According to PET-OMAD-S (machine-learned potential), monoclinic PtCoNi<sub>2</sub>Si<sub>4</sub> (space group Pm, #6) (under uniaxial strain of -1.6% in the [010] direction) has an atomic volume of 12.5 Å³ per atom.
According to PBEsol, cubic CsKAgBiBr<sub>6</sub> (space group F-43m, #216) (biaxially strained by +0.75% in the (110) plane) has a hole effective mass (harmonic mean over directions) of 0.341 m₀, an energy relative to the unstrained structure of 0.386 meV/atom and an average in-plane stress (tensile positive) of 0.260 GPa.
According to PBE, orthorhombic Ga<sub>4</sub>P<sub>3</sub>Sb (space group Amm2, #38) has an atomic volume of 23.0 Å³ per atom.
At the PBE level, NiAs-type BiNi (space group P63/mmc) shows a near-Fermi-level density of states (DOS, window half-width ≈ 0.2 eV) of 0.667 states/eV per atom.